First-principles data

1. cubic AuGeLi2 (F-43m, cubic), neutral missing Li atom (next to 4 Ge and 4 Li), periodic cell with 32 atoms: DFT-r2SCAN average outward movement of the atoms coordinating the defect site -0.147 Å, largest displacement of a host atom 0.240 Å
2. kappa-phase Hf9SW4, neutral Hf-on-W antisite defect (next to 6 Hf and 6 W), periodic cell with 28 atoms: DFT-PBEsol average outward movement of the atoms coordinating the defect site 0.038 Å, largest displacement of a host atom 0.040 Å